DFT results

When monoclinic As2Sb2SeSTe4 in P2/m is calculated with r2SCAN+D3(BJ), the mean distance from the As site to its 6 nearest neighbours is 2.861 Å.